Calculated properties

compound	space group	system	functional	remark	result
RbClF6	R-3m	-	DD-RSH-CAM	-	calculated bandgap 7.3 eV
PtPdAuGa	P4mm	-	r2SCAN	-	elastic stiffness c13 161.5 GPa; elastic stiffness c33 213.6 GPa; elastic stiffness c44 57.93 GPa; ν_VRH 0.388; v_L (polycrystal) 3.936 km/s; isotropic aggregate V_S 1.686 km/s
Zr2Ti2IrCu	P4/mmm	-	HSE06	-	ΔE_f -0.5 eV/atom
LaSeH	P-6m2	cell parameters taken from LuSeH	BEEF-vdW	-	median energy of optical excitations 5.457 eV
CSe2	P42/mnm	-	HSE06+D3	doubtful: two programs disagree under rVV10	length of lattice vector c 6.361 Å
NbGeO4	Cmmm	+2% isotropic strain within the (001) plane	BEEF-vdW	-	volume per atom 11 Å³ per atom
HfSn2Se6	-	atomically thin sheet, cell parameters taken from HfSn2S6	PBEsol	-	valence band maximum below the vacuum level 5.4 eV
InSnCrCl6	P3	-	rVV10	-	crystal density 3.629 g cm⁻³; avg. NN distance r_NN 2.502 Å; lattice parameter a 6.804 Å; length of lattice vector c 5.687 Å; average distance from the Cl site to the atoms in its nearest-neighbour shell 2.376 Å
Li2MnCl4	I-4	spins 120° spiral	PBEsol	-	avg. NN distance r_NN 2.340 Å
ordered Mg0.5Cd0.5Hg2P2	C2/m	-	r2SCAN	-	volume per atom 22 Å³ per atom
Nb2MnPd9	P4/mmm	-	LDA	-	net magnetic moment μ 0.4 μB/atom
Ga5Al2N7	Imm2	ordering with Imm2 symmetry, 43% of pairs unlike	r2SCAN	-	crystal density 5.333 g cm⁻³; avg. NN distance r_NN 1.918 Å; lattice parameter a 3.159 Å; unit-cell edge length b 22.12 Å; length of lattice vector c 4.462 Å
NbB2	P63/mmc	cell parameters taken from WB2	PBEsol	-	compression modulus 368 GPa
Mg3TiRh4	P4/mmm	uniaxially strained by +1.2% along [001]	PET-OMAD-S (machine-learned potential)	-	strain-induced change in total energy 0.926 meV/atom; uniaxial tensile stress (negative in compression) 1.691 GPa
ordered Ge2.5Si0.5C2	Imm2	-	r2SCAN	-	average DOS within approximately ±0.2 eV of the Fermi level 0.221 states/eV per atom
CrPd5Cu2	I4/mmm	-	MACE-MPA-0 (machine-learned potential)	not the ground state; without LO-TO splitting	maximum zone-center phonon frequency (no LO-TO splitting) 203 cm-1